| compound | method | remark | conduction-band offset ΔEc (Hf₀.₇Sn₀.₃O₁.₇₁N₀.₁₉ relative to 4H-SiC) [eV] |
|---|---|---|---|
| a-Hf₀.₇Sn₀.₃O₁.₇₁N₀.₁₉ gate dielectric on 4H-SiC | r²SCAN with hybrid band edges | a learned potential made the glass; this method failed a lab check: barrier for electrons | -0.401 |